Computed values

According to r2SCAN+rVV10, lithium copper bismuth antimonide (LiCu2Bi7Sb2) [P3m1, no. 156] has a mass density of 8.75 g cm⁻³, an E_coh of 2.79 eV atom⁻¹ and a total DOS at the Fermi energy of 0.148 per eV per atom.
According to r²SCAN, magnesium zirconium hydride (MgZr2H6) [P-3m1, no. 164] has a mass density of 4.35 g cm⁻³, an energy above the convex hull of competing phases of 21 meV/atom, an E_coh of 3.52 eV atom⁻¹ and a total DOS at the Fermi energy of 0.13 per eV per atom.
At the r2SCAN+D4 level, Sb8Se3 [R-3m, no. 166] shows a mass density of 6.21 g cm⁻³, an energy above the convex hull of competing phases of 22 meV/atom and a total DOS at the Fermi energy of 0.06 per eV per atom.
At the r²SCAN level, magnesium phosphide (MgP2) [I4_122, no. 98] shows a mass density of 2.21 g cm⁻³, an energy above the convex hull of competing phases of 65 meV/atom and an E_coh of 3.30 eV atom⁻¹.
At the r²SCAN level, the Li-Lu-Ni-Zn compound LiLuNi2Zn2 [Cmmm, no. 65] shows a mass density of 8.14 g cm⁻³, an energy above the convex hull of competing phases of 78 meV/atom, an E_coh of 3.30 eV atom⁻¹ and a total DOS at the Fermi energy of 0.51 per eV per atom.
At the PBEsol level, the Y-Pa-Tc compound Y2PaTc2 [C2/c, no. 15] shows a mass density of 8.99 g cm⁻³ and a total DOS at the Fermi energy of 0.89 per eV per atom.
At the r²SCAN level, barium palladium vanadium oxide (Ba2PdV2O8) [C2/m, no. 12] shows a mass density of 4.45 g cm⁻³, an energy above the convex hull of competing phases of 35 meV/atom and an E_coh of 5.72 eV atom⁻¹.
According to r²SCAN, Sr6Ca2ScO9 [P-31m] has a mass density of 4.75 g cm⁻³, an energy above the convex hull of competing phases of 76 meV/atom, an E_coh of 5.48 eV atom⁻¹ and a total DOS at the Fermi energy of 0.14 per eV per atom.
According to r2SCAN+rVV10, NaGaBiSb3 [Pnma] has a mass density of 6.01 g cm⁻³ and an E_coh of 2.71 eV atom⁻¹.
According to r²SCAN, Mg3InAsSe3 [R3m] has a mass density of 3.84 g cm⁻³, an energy above the convex hull of competing phases of 37 meV/atom and an E_coh of 3.41 eV atom⁻¹.
According to r2SCAN+rVV10, potassium magnesium telluride (K2MgTe4) [I-42d, no. 122] has a mass density of 3.68 g cm⁻³, an energy above the convex hull of competing phases of 67 meV/atom and an E_coh of 2.80 eV atom⁻¹.
At the PBEsol level, Mo2SiAs [P-6m2, no. 187] shows a mass density of 8.08 g cm⁻³, an energy above the convex hull of competing phases of 88 meV/atom and a total DOS at the Fermi energy of 0.50 per eV per atom.
According to r²SCAN, the Li-Cu-Be-Al compound LiCuBe6Al [I4_1md, no. 109] has a mass density of 2.94 g cm⁻³, an energy above the convex hull of competing phases of 21 meV/atom, an E_coh of 3.62 eV atom⁻¹ and a total DOS at the Fermi energy of 0.23 per eV per atom.
At the r²SCAN level, Ba4PbBi2SnO12 [P4/m] shows a mass density of 7.83 g cm⁻³, an energy above the convex hull of competing phases of 7 meV/atom and an E_coh of 4.73 eV atom⁻¹.
According to r2SCAN+rVV10, Li2ZnSnTe4 [I-4] has a mass density of 4.75 g cm⁻³, an energy above the convex hull of competing phases of 2 meV/atom and an E_coh of 2.95 eV atom⁻¹.
At the r²SCAN level, cadmium zinc iodide (Cd2ZnI6) [Cm, no. 8] shows a mass density of 5.21 g cm⁻³, an energy above the convex hull of competing phases of 57 meV/atom and an E_coh of 1.90 eV atom⁻¹.